formula & space group & theory & result \\
\hline
ZnAl & Cm & r²SCAN & ρλ product along the least favorable axis 6.90 ×10⁻¹⁶ Ω m² \\
TiNiPd3 & C2/m & r²SCAN & ρλ product along the least favorable axis 22.3 ×10⁻¹⁶ Ω m² \\
YMnCoSi2 & I-4m2 & r²SCAN & ρλ product along the least favorable axis 22.2 ×10⁻¹⁶ Ω m²; current spin polarization 54 % \\
Ni$_2$SiZr & Cmcm & r²SCAN & ρλ product along the least favorable axis 20.4 ×10⁻¹⁶ Ω m² \\
Ga$_6$PdY & P4/mmm & r²SCAN & ρλ product along the least favorable axis 30.7 ×10⁻¹⁶ Ω m² \\
EuNiSi$_2$ & Cmcm & r²SCAN & ρλ product along the least favorable axis 30.3 ×10⁻¹⁶ Ω m² \\
Bi$_4$In & C2/m & r²SCAN+rVV10 & ρλ product along the least favorable axis 26.3 ×10⁻¹⁶ Ω m² \\
Al$_3$Pd$_3$PtSi & R3 & r²SCAN & ρλ product along the least favorable axis 20.4 ×10⁻¹⁶ Ω m² \\
ordered Ta$_{0.5}$Nb$_{0.5}$WS$_4$ & Pmm2 & r²SCAN+rVV10 & ρλ product along the least favorable axis 640 ×10⁻¹⁶ Ω m² \\
Cu$_4$Hf$_3$Zn$_2$ & C2/m & r²SCAN & ρλ product along the least favorable axis 14.5 ×10⁻¹⁶ Ω m² \\
GdPt & Pnma & r²SCAN & ρλ product along the least favorable axis 23.7 ×10⁻¹⁶ Ω m²; current spin polarization 2 % \\
Pd$_2$Rh$_3$Ti$_4$ & C2/m & r²SCAN & ρλ product along the least favorable axis 30.5 ×10⁻¹⁶ Ω m² \\
ordered Mg$_{0.625}$Hg$_{0.375}$ & P6$_3$/mcm & r²SCAN & ρλ product along the least favorable axis 18.5 ×10⁻¹⁶ Ω m² \\
HfCuSi & P4/nmm & r²SCAN & ρλ product along the least favorable axis 13.7 ×10⁻¹⁶ Ω m² \\
Fe$_8$Mn & I4/mmm & r²SCAN & ρλ product along the least favorable axis 14.9 ×10⁻¹⁶ Ω m²; current spin polarization 51 % \\
Ca$_2$Ge$_2$NiRu & P$\bar{4}$m2 & r²SCAN & ρλ product along the least favorable axis 20.4 ×10⁻¹⁶ Ω m² \\
C$_3$La$_2$W$_2$ & C2/m & r²SCAN & ρλ product along the least favorable axis 29.8 ×10⁻¹⁶ Ω m² \\
InPt$_6$Zr & P4/mmm & r²SCAN & ρλ product along the least favorable axis 17.8 ×10⁻¹⁶ Ω m² \\
La3Pd3Cu & C2/m & r²SCAN & ρλ product along the least favorable axis 24.7 ×10⁻¹⁶ Ω m² \\
BCa$_2$Ru$_2$Si$_2$ & C2/m & r²SCAN & ρλ product along the least favorable axis 41.1 ×10⁻¹⁶ Ω m² \\
La$_6$N$_2$Zn & I4/mmm & r²SCAN+rVV10 & ρλ product along the least favorable axis 22.4 ×10⁻¹⁶ Ω m²; current spin polarization 2 % \\
BaNiN & Pnma & r²SCAN & ρλ product along the least favorable axis 558 ×10⁻¹⁶ Ω m² \\
Ru2HfSi & Cmcm & r²SCAN & ρλ product along the least favorable axis 19.2 ×10⁻¹⁶ Ω m² \\
Nd$_{5}$Si$_{3}$C & P6$_{3}$/mcm & r²SCAN & ρλ product along the least favorable axis 81.8 ×10⁻¹⁶ Ω m² \\
AlGa$_4$Mg & P6/mmm & r²SCAN & ρλ product along the least favorable axis 8.39 ×10⁻¹⁶ Ω m² \\
Ca$_6$IrZn$_2$ & P2$_1$/c & r²SCAN & ρλ product along the least favorable axis 42.9 ×10⁻¹⁶ Ω m² \\
Al$_2$CoNi & P4/mmm & r²SCAN & ρλ product along the least favorable axis 11.9 ×10⁻¹⁶ Ω m²; current spin polarization 44 % \\
ordered YMg$_{0.5}$Zn$_{0.5}$ & P4/mmm & r²SCAN & ρλ product along the least favorable axis 20.7 ×10⁻¹⁶ Ω m²; current spin polarization -7 % \\
ordered BaMg$_{0.5}$Zn$_{1.5}$Sn$_2$ & P$\bar{4}$m2 & r²SCAN & ρλ product along the least favorable axis 183 ×10⁻¹⁶ Ω m² \\
Se$_{10}$Ta$_4$W & Cm & r²SCAN+rVV10 & ρλ product along the least favorable axis 139 ×10⁻¹⁶ Ω m²; current spin polarization 61 % \\
Al$_2$PtV & P4/mmm & r²SCAN & ρλ product along the least favorable axis 22.3 ×10⁻¹⁶ Ω m² \\
Mn$_2$NNiZn & P4/mmm & r²SCAN & ρλ product along the least favorable axis 28.8 ×10⁻¹⁶ Ω m² \\